Simulation summary

| Formula | Symmetry | System | Method | Remark | Isotropic ²⁹Si hyperfine parameter A_iso [MHz] | ²⁹Si dipolar hyperfine coupling T (A∥ = a_iso + 2T) [MHz] |
|---|---|---|---|---|---|---|
| 4H-SiC | P63mc | As on Si's site next to Mg on Si's site, 4H polytype, charge +1, spin 1, on the hexagonal site of Si and the quasi-cubic site of Si, about Cs symmetry, nucleus: Si with 4 C at 1.85 to 1.89 Å, 3.77 Å from the atom with the most spin, mean of 2 alike | r2SCAN on HSE06 geometries | the isotropic part lacks core polarization | 12.1 | -1.05 |